formula & symmetry & theory & result \\
\hline
monoclinic BaFe(AsO4)2 & C2 & r2SCAN+U & occupation n_4p per As atom 1.2; occupied As 4p band centre relative to the VBM -4.38 eV; occupation n_2p per O atom 5.0; occupied O 2p band centre relative to the VBM -2.27 eV \\
cubic Hf2CoCu & Fm-3m & r2SCAN & occupation n_5d per Hf atom 3.2; centre of gravity of the occupied Hf 5d states with respect to the Fermi energy -2.48 eV; occupation n_3d per Co atom 7.7; centre of gravity of the occupied Co 3d states with respect to the Fermi energy -2.56 eV; occupation n_3d per Cu atom 9.6; centre of gravity of the occupied Cu 3d states with respect to the Fermi energy -3.69 eV \\
monoclinic Li4Zn(PO4)2 & P21/c & r2SCAN & occupation n_3d per Zn atom 9.9; occupied Zn 3d band centre relative to the VBM -3.75 eV; occupation n_3p per P atom 1.1; occupied P 3p band centre relative to the VBM -4.78 eV; occupation n_2p per O atom 5.2; occupied O 2p band centre relative to the VBM -2.51 eV \\
C12H30N4O4 & P-1 & r2SCAN+rVV10 & occupation n_2p per N atom 4.2; occupied N 2p band centre relative to the VBM -4.50 eV \\